DFT results

Within WC, Li3Mg in Fm-3m (on the lattice of Li3Tl) is found to have a N(E) within ~0.2 eV of EF of 0.513 states/eV per atom, an average vF of 7.456 10⁵ m/s, a polycrystalline shear modulus in the Voigt-Reuss-Hill approximation of 7.30 GPa, a Hill Young's modulus EH of 20.00 GPa, a C11 of 27.15 GPa and a C12 of 24.98 GPa.
Within r²SCAN, In₃AlN₃As in Pm (+1.2% biaxial strain in the (100) plane) is found to have a V/N of 17 Å^3/atom.
Within GGA-PBEsol, GeSn₆C in R3m is found to have a N(E) within ~0.2 eV of EF of 0.329 states/eV per atom.
Within WC, Pb2SiC in R3m is found to have a N(E) within ~0.2 eV of EF of 0.323 states/eV per atom.